- gaseous TaF, name: tantalum monofluoride: binary-encounter-Bethe (BEB) theory on G0W0 levels//ωB97X-D3(BJ) (remark: not checked against measurements) peak total electron-impact ionization cross section 7.68 Å², electron energy at the peak of the ionization cross section 60 eV
- a shorted capacitor of polar (Pca21) Hf0.5Zr0.5O2 (001) between Ta-ended TaN(111) electrodes, 8 cation planes thick, ordered alloy, rock-salt TaN strained to fit the film, abrupt single-domain model, polarization counted from cubic fluorite, with 1 O added for each outermost cation at its top interface, at the bottom electrode: LDA on r²SCAN+rVV10 geometries (remark: the same calculation in r2SCAN+rVV10 missed its lab check; an electrode reconstructed; includes any change in the interface's bonding) change in the electron barrier on polarization switching (pointing away from the electrode minus toward it) -0.72 eV